* hydroxylated MgO(111), with 13.1 bridging OH per nm², recoil ejection of Mg from the surface, kick along the outward normal to the Mg atom, which has 6 Mg-O bonds to the surface and lies 2.02 Å below the highest atom, 0.91 nm² cell at 0 K, one trajectory after a recoil of 22.13 eV: r2SCAN molecular dynamics kinetic energy of the Mg along the normal (at 4.12 fs) 20.51 eV, kinetic energy of the Mg along the normal (at 8.49 fs) 17.63 eV, kinetic energy of the Mg along the normal (at 12.36 fs) 16.18 eV, kinetic energy of the Mg along the normal (at 17.23 fs) 14.44 eV, kinetic energy of the Mg along the normal (at 21.49 fs) 12.36 eV, kinetic energy of the Mg along the normal (at 27.23 fs) 9.50 eV
* hydroxylated monoclinic ZrO₂(1̄11) surface (4.5 bridging OH/nm²), surface Zr atom (bonded to 6 O, and to Cl of the adsorbate; 1.5 Å below the adsorbate-free surface's top heavy atom; one of 2 alike) beside intact adsorbed TiCl4, coverage 0.75 per nm²: r2SCAN on r2SCAN+rVV10 geometries (remark: a bond of the surface opens) Bader charge of Zr (ground state) 2.63 e, Bader charge of Zr (with the core hole, counting its charge) 2.67 e, range of the initial-state Zr 3d5/2 shifts over the like atoms (highest less lowest) 0.05 eV
* the gas-phase ligand exchange WO2Cl2 + BBr3 → WO2BrCl + BBr2Cl: ωB97M-V//ωB97X-D3(BJ) (remark: not checked against measurements) transition-state enthalpy at 298 K (relative to the separated reactants, singlet path, step 1 of 2) 30.6 kJ/mol
* diamond (C), substitutional Pt impurity, charge 0, atom: C with 3 C at 1.43 to 1.53 Å and 1 Pt at 1.84 Å, 1.8 Å from the defect: r2SCAN ΔSCF (remark: such values missed their lab check; the ground state's spin is unsure; one k-point can split like atoms by about 0.3 eV) core-level C 1s binding-energy shift (relative to the perfect crystal) -2.02 eV, initial-state part of the C 1s shift (relative to the perfect crystal) -1.47 eV, final-state (screening) part of the C 1s shift (relative to the perfect crystal) -0.55 eV
* vacant oxygen site near the boundary between amorphous SiO₂ and the (2̄01) face of β-phase Ga₂O₃, 1.7 Å into the β-Ga2O3 from interface 2, at a site bonded to 3 Ga, Fermi level at the VBM of β-Ga2O3, against O2 molecules: HISS (remark: one site in one model; not checked against measurements) formation energy (charge 0) 4.21 eV
* the gas-phase abstraction Al(CH3)2Cl + O → Al(CH2)(CH3)Cl + OH: CCSD(T)//ωB97X-D3(BJ) (remark: the same calculation in ωB97M-V missed its lab check on activation energies; the saddle lies below the separated products) activation enthalpy at 298 K (from separated reactants, triplet path) -96.7 kJ/mol
* indium gallium zinc oxide (InGaZnO₄) (P2/m, monoclinic), O vacancy, Ga and Zn ordered in rows, charge +1, spin 1/2, on the O site with 3 In and 1 Zn at a mean 2.12 Å, about Cs symmetry, nucleus: Zn with 4 O at 1.92 to 2.15 Å, 3.78 Å from the atom with the most spin: HSE06 (remark: this charge is never the stable one; the isotropic part lacks core polarization) principal ⁶⁷Zn hyperfine value (smallest in size) 10.3 MHz, principal ⁶⁷Zn hyperfine value (middle in size) 10.6 MHz, principal ⁶⁷Zn hyperfine value (largest in size) 17.0 MHz
* interstitial H in amorphous SnO2, mean over sites: DD-PBE0 (remark: a learned potential made the glass; not checked against measurements) transition level below conduction band (+1/-1, counting only the hydride at -1) -1.20 eV
* amorphous phase of Ni₆₀Al₁₅N₂₅, melt-quenched, begun with parallel moments, atoms at rest: r2SCAN + Kubo-Greenwood on PBEsol geometries (remark: the same calculation in PBEsol missed its lab check on glasses; some light atoms bonded to each other; this functional tends to overestimate metals' moments; a learned potential made the glass) residual resistivity of one spin channel alone (spin parallel to the starting moments) 460 μΩ cm, residual resistivity of one spin channel alone (spin antiparallel to the starting moments) 450 μΩ cm
* amorphous InGaZnO_x (In/Ga/Zn molar ratio 3/1/1), O atom (neighbours Ga at 1.89 Å (which has 4 O), Zn at 2.03 Å (4 O), In at 2.23 Å (5 O), In at 2.39 Å (6 O)), defect-free, quenched sample 5, 1 eV broadening, energy scale calibrated to ZnO's measured peak: r2SCAN with half a core hole (remark: not checked against measurements; a learned potential made the glass) peak cross-section of the O K-edge absorption (1st of 3 peaks) 0.94 Mb, peak cross-section of the O K-edge absorption (2nd of 3 peaks) 0.93 Mb, peak cross-section of the O K-edge absorption (3rd of 3 peaks) 0.72 Mb
* the aqueous cleavage of the In-P bond of In(OH)2(H2O)-PH2 (a cluster model of InP) by OH⁻, 2 further explicit waters, etchant at 1 mol/L, hydrolysis: LC-ωPBE-D3(BJ)/SMD//B3LYP-D4 (remark: this method missed its lab check; the change with temperature is unreliable; the metal has fewer neighbors than in many solids, so may react far more easily than its film; the metal may hold too few waters; ωB97M-V's barriers on metals are below measured ones) log10 of the Eyring rate per bond in s⁻¹ (80 °C, 1 mol/L of etchant) -3.3
* Ta(CH₃O)₃(NH₂)₂ + NH₃ → Ta(CH₃O)₂(NH₂)₃ + CH₃OH protolysis transition state in the gas phase, singlet path: ωB97X-D3(BJ) Ta-O distance (breaking bond) 2.28 Å, Ta-O Mayer bond order (breaking bond) 0.43, H-N distance (breaking bond) 1.37 Å, H-N Mayer bond order (breaking bond) 0.38, Ta-N distance (forming bond) 2.23 Å, Ta-N Mayer bond order (forming bond) 0.67